Calculated properties

When Al1 In5 N1 P5 (Cm) is calculated with DFT-LDA (remark: doubtful: it includes the strain energy of another functional's geometry), the formation energy per atom is -0.21 eV atom⁻¹. When zirconium(IV) nitride (R-3m) is calculated with DFT (PBEsol), the formation energy per atom is -1.69 eV atom⁻¹. When Ag1 Bi1 Cl8 Cr2 (I422) is calculated with HSE06 hybrid DFT (remark: not the ground state), the formation energy per atom is -1.11 eV atom⁻¹. When Br4 Rb2 Se1 (I4/mmm) is calculated with PET-OMat-S (machine-learned potential), the formation energy per atom is -1.22 eV atom⁻¹. When Al2 Ga2 In1 N5 (Imm2) is calculated with DFT-LDA (remark: doubtful: it includes the strain energy of another functional's geometry), the formation energy per atom is -1.03 eV atom⁻¹. When Ag1 La1 Mo1 O8 W1 (I-4) is calculated with r²SCAN+rVV10, the formation energy per atom is -2.44 eV atom⁻¹. When Th4N4Cl3F (Cm) is calculated with SCAN+rVV10 (remark: doubtful: it includes the strain energy of another functional's geometry), the formation energy per atom is -2.58 eV atom⁻¹. We ran r²SCAN+rVV10 on RbCs2K2F5 (C2/m) and found that its formation energy per atom is -2.92 eV atom⁻¹. When As2 Ba1 Cu1 Nb1 (I-4m2) is calculated with DFT (PBEsol), the formation energy per atom is -0.63 eV atom⁻¹. When Cd3 S3 Se1 Zn1 (Pm) is calculated with DFT-LDA, the formation energy per atom is -0.69 eV atom⁻¹. When I4 Rb2 Se1 (I4/mmm) is calculated with LAK, the formation energy per atom is -1.12 eV atom⁻¹. When Co1 Eu1 Fe1 P2 (I-4m2) is calculated with r2SCAN meta-GGA, the formation energy per atom is -0.88 eV atom⁻¹. We ran RPA@r²SCAN on B2 Mg1 N4 Na2 Zn1 (C222) and found that its formation energy per atom is -0.60 eV atom⁻¹. When yttrium niobate (P2/c) is calculated with DFT (PBEsol), the formation energy per atom is -3.30 eV atom⁻¹. When Ba1 I1 Lu1 O6 (P312) is calculated with MACE-MPA-0 (machine-learned potential), the formation energy per atom is -2.18 eV atom⁻¹. When Bi4 Ca1 O8 Sr1 (Cm) is calculated with DFT-LDA (remark: doubtful: it includes the strain energy of another functional's geometry), the formation energy per atom is -2.01 eV atom⁻¹. When Cd1 Y1 Zn1 Zr1 (I4/mmm) is calculated with vdW-DF, the formation energy per atom is -0.22 eV atom⁻¹. When Ca1 La1 Pd1 (I4mm) is calculated with BLYP, the formation energy per atom is -0.59 eV atom⁻¹. We ran RPA@r²SCAN on Cs1 Ir1 Te2 (R-3m) and found that its formation energy per atom is -0.61 eV atom⁻¹. We ran DFT (PBEsol) on LaNiZnSi (R3m) and found that its formation energy per atom is -0.54 eV atom⁻¹. We ran DFT (PBEsol) on TiCu2Zn (Fm-3m) and found that its formation energy per atom is -0.19 eV atom⁻¹. We ran vdW-DF3-opt2 on TaSn2 (I4/mcm) and found that its formation energy per atom is -0.01 eV atom⁻¹. When Al2 In1 N5 Sc2 (Imm2) is calculated with r2SCAN meta-GGA, the formation energy per atom is -1.34 eV atom⁻¹. When As4 Cd1 Ga4 Te1 (R3m) is calculated with DFT-LDA (remark: doubtful: it includes the strain energy of another functional's geometry), the formation energy per atom is -0.26 eV atom⁻¹.